{"compound": "monoclinic CuAgN2O4", "space_group": "Cm", "method": "r2SCAN", "remark": "doubtful", "me* [m₀]": 2.51}
{"compound": "monoclinic ordered HgTe0.5Se0.25S0.25", "space_group": "Cm", "method": "PBEsol", "me* [m₀]": 0.48}
{"compound": "ordered W0.5Mo0.5S2", "system": "free-standing 2D crystal, uniaxial strain of +1.5% parallel to the shortest primitive vector", "method": "PBEsol", "me* [m₀]": 0.39}
{"compound": "orthorhombic scandium aluminate", "space_group": "Imma", "method": "r2SCAN", "me* [m₀]": 1.62}
{"compound": "tetragonal Ba2ScTaO6", "space_group": "P4/mmm", "method": "PBE", "remark": "doubtful", "me* [m₀]": 0.45}
{"compound": "rhombohedral ScAlIn2O6", "space_group": "R3", "system": "under biaxial strain of +2.4% in the (10-10) plane, other dimensions fixed", "method": "PBEsol", "me* [m₀]": 0.31}
{"compound": "rhombohedral ordered In0.5GaAl0.5O3", "space_group": "R3", "method": "PBE", "me* [m₀]": 0.24}
{"compound": "trigonal ordered Ga0.5Al0.5N", "space_group": "P3m1", "system": "(0001)-plane biaxial strain: -0.5%", "method": "r2SCAN", "me* [m₀]": 0.24}
{"compound": "tetragonal ordered TlCl0.5Br0.5", "space_group": "P4/mmm", "method": "LDA", "me* [m₀]": 0.31}
{"compound": "cubic Na3AsSe3", "space_group": "P213", "system": "(001)-plane biaxial strain: -2.4%", "method": "LDA", "remark": "doubtful", "me* [m₀]": 1.77}
{"compound": "tetragonal LaYGa2O6", "space_group": "I-42m", "method": "PBEsol", "me* [m₀]": 0.77}
{"compound": "tetragonal yttrium tantalate", "space_group": "P-4m2", "method": "mBJ", "remark": "doubtful", "me* [m₀]": 1.09}
{"compound": "tetragonal BaPbSn2O6", "space_group": "I-42m", "system": "(001)-plane biaxial strain: -3%", "method": "PBE", "me* [m₀]": 0.51}
{"compound": "tetragonal SnTiO3", "method": "PBEsol", "remark": "doubtful", "me* [m₀]": 1.00}
{"compound": "orthorhombic indium vanadate", "space_group": "Cmmm", "method": "PBE", "me* [m₀]": 0.82}
{"compound": "In2Al2S3Se", "space_group": "Pm", "method": "LDA", "remark": "doubtful", "me* [m₀]": 0.33}